The (100) surface plane of tetragonal Ga3PdLa in I-4m2 (8.5 Å slab) was studied in PBE, where its D(E) averaged from about 0.2 eV below to about 0.2 eV above EF equals 0.387 states/eV per atom. Within GFN1-xTB (tight binding), cubic In4AsN3 in P-43m is found to have an empirical Vickers hardness estimate of 2.380 GPa, a polycrystalline longitudinal elastic wave velocity vl of 3.838 km s⁻¹, a polycrystalline shear wave velocity of 1.600 km s⁻¹ and a Debye temperature from elastic wave velocities of 200.5 K. Within PBEsol, rhombohedral In2Ga2SbAsBi2 in R3m is found to have a mean atomic volume of 32 Å^3/atom. Within LDA, the (110) surface plane of orthorhombic NbVN2 in Cmc21 (7.9 Å slab) (remark: doubtful: it includes the strain energy of another functional's geometry) is found to have a surface energy of 3.5 J m⁻². Within PBEsol, a neutral Al vacancy defect (site 2 of 3) in trigonal Al3In3P5As in P3m1 (supercell size: 36 atoms, reference: pure elements) is found to have a defect formation energy of 4.7 eV. The (110) surface plane of tetragonal Al2CuIr in P4/mmm (8.4 Å slab) was studied in PBE (remark: doubtful), where its D(E) averaged from about 0.2 eV below to about 0.2 eV above EF equals 0.413 states/eV per atom. The (110) surface plane of tetragonal Sn3Au in P4/mmm (4.2 Å slab) was studied in PBEsol, where its work function φ equals 4.7 eV. A neutral F interstitial in MgHgSeTe in R3m (28-atom cell, from the pure elements) was studied in PET-MAD-S 1.6 (machine-learned potential), where its defect formation energy equals -3.9 eV. Within PBE, orthorhombic Nb3Ta2ZrN6 in Amm2 is found to have an E_form of -1.2 eV per atom. triclinic Ga2AlPAs2 in P1 was studied in r2SCAN, where its hole eff. mass (directional harmonic avg.) equals 0.209 mₑ. A substitutional Sb impurity at the Se site (site 3 of 3) in trigonal Mo2Nb2S5Se3 in P3m1 (x_Sb = 11.1%) was studied in rev-vdW-DF2, where its D(E) averaged from about 0.4 eV below to about 0.4 eV above EF equals 0.421 states/eV per atom. Within optB88-vdW, the (110) surface plane of beta-brass (ZnCu) in Pm-3m (12.3 Å slab) is found to have a surface energy of 1.6 J m⁻².